Simulation summary

monoclinic copper gallium sulfide (Cu₂GaS₃) (Cc) | hybrid DFT (HSE06) | ΔEf -0.52 eV per atom
orthorhombic ScMn₂ intermetallic (Cmcm), (010) face | DFT (r2SCAN) | surface energy 1.68 J/m²